At the GW (G₀W₀@r2SCAN) level, RbScO2 (P63/mmc) (at 1.5 GPa) shows a calculated bandgap energy of 5.59 eV. According to rVV10, Ga5Al3TeSe7 (P3m1) (-0.75% biaxial strain in the (0001) plane) has a calculated bandgap energy of 0.27 eV.